[rSCAN] B1 InN, (110)-plane biaxial strain: -1.6%: elastic strain energy = 8.175 meV per atom, average in-plane stress (σ_xx + σ_yy)/2 (tensile > 0) = -6.425 GPa
[PET-MAD-S 1.6 (machine-learned potential)] GaIn₂Te₃ in P3̄m1, (0001)-plane biaxial strain: -1%: elastic strain energy = 1.088 meV per atom, average in-plane stress (σ_xx + σ_yy)/2 (tensile > 0) = -0.631 GPa
[GGA-PBEsol] BaCN₂ in R3̄m, (0001)-plane biaxial strain: -1%: elastic strain energy = 1.047 meV per atom, average in-plane stress (σ_xx + σ_yy)/2 (tensile > 0) = -0.734 GPa
[GGA-PBEsol] CuBC₄N₄ in P4̄3m, +2.4% biaxial strain parallel to (111), zero out-of-plane strain: elastic strain energy = 7.977 meV per atom, average in-plane stress (σ_xx + σ_yy)/2 (tensile > 0) = 3.263 GPa
[r²SCAN] Be₅MgS₂Te₄ in P3m1, +3% uniaxial strain parallel to [0001]: elastic strain energy = 7.702 meV per atom, tension-positive uniaxial stress = 3.794 GPa
[MACE-MPA-0 (machine-learned potential)] CrRbF₆ in R3̄, (0001)-plane biaxial strain: -1.2% (remark: doubtful): elastic strain energy = 0.842 meV per atom, average in-plane stress (σ_xx + σ_yy)/2 (tensile > 0) = -0.595 GPa
[r²SCAN] In3Al2P2Sb3 in R3m, +1.5% biaxial strain in the (0001) plane: elastic strain energy = 4.772 meV per atom, average in-plane stress (σ_xx + σ_yy)/2 (tensile > 0) = 1.719 GPa
[r²SCAN] Ga₃InP₃As in Amm2, ε = +1% along [001], all other strain components zero: elastic strain energy = 0.843 meV per atom, tension-positive uniaxial stress = 1.212 GPa
[BLYP] IrTaSi in F4̄3m, (001)-plane biaxial strain: -0.75%: elastic strain energy = 1.573 meV per atom, average in-plane stress (σ_xx + σ_yy)/2 (tensile > 0) = -1.872 GPa
[r²SCAN] PbSnSSe in R3m, -1% biaxial strain in the (0001) plane: elastic strain energy = 1.468 meV per atom, average in-plane stress (σ_xx + σ_yy)/2 (tensile > 0) = -0.837 GPa
[GGA-PBEsol] Sr3V2O8 in R-3m, -1.2% biaxial strain in the (0001) plane: elastic strain energy = 1.683 meV per atom, average in-plane stress (σ_xx + σ_yy)/2 (tensile > 0) = -1.663 GPa
[GGA-PBEsol] BeO₂ in Pa3̄, +2% biaxial strain parallel to (001), zero out-of-plane strain: elastic strain energy = 7.496 meV per atom, average in-plane stress (σ_xx + σ_yy)/2 (tensile > 0) = 8.749 GPa